When thermal ALD of Ir on Ir(111) from IrCl(CO)3, then HCOOH (doses: 10 Pa for 2 s then 100 Pa for 10 s, with 5 s purges) is calculated with a mean-field microkinetic model on r2SCAN+rVV10//rev-vdW-DF2 (worse than guessing on published processes) (remark: this model missed its lab check; the model has no sink for the precursor's carbon, so any that stays limits growth; no growth of Ir, with solid C favoured; that may be false, as this functional puts deposition too far uphill), the net Ir growth per cycle (100 °C) is 0.083 atoms/nm².